First-principles data

Calculations on IrPdNi₄Ge₄Si₂ [I4mm] (ε_biax = +1.6% in the (100) plane) with HSE06 hybrid DFT yield a density of states N(E) averaged over approximately EF ± 0.4 eV of 0.339 states/eV per atom, an E(ε) − E(0) of 5.255 meV per atom and an average in-plane stress (σxx + σyy)/2 (tensile > 0) of 3.770 GPa.

Calculations on In4Al3P4Bi3 [R3m] with OFR2 yield a calculated band gap Eg of 0.00 eV.

Calculations on Nb₄Pd₄Si₃Ge [Pm] with r2SCAN meta-GGA yield a volume of 15.3 Å³/atom.

Calculations on Ni9AlSn2 [P4/mmm] with N12 yield a density of states N(E) averaged over approximately EF ± 0.4 eV of 0.955 states/eV per atom.